crystal, case, method, remark, initial-state contribution to the Ga 1s binding energy shift from the average over Ga atoms in the defect-free film [eV], initial-state Ga 1s core-level shift (CLS) from the same atom's binding energy in the pristine structure [eV]
a-GaZnO (Ga:Zn = 2:1), "Ga atom (bonded to 6 O; 2.89 Å from the defect) at interstitial H (charge +1; as a hydroxyl; nearest metals Zn at 2.2 Å, Zn at 2.4 Å, Zn at 2.5 Å, Ga at 2.7 Å and Zn at 2.9 Å)", r²SCAN, "not checked against measurements; a learned potential made the glass; without the cell's charged background, about 0.2 eV higher per unit of positive charge; with the core hole its sign may differ", -0.15, 0.16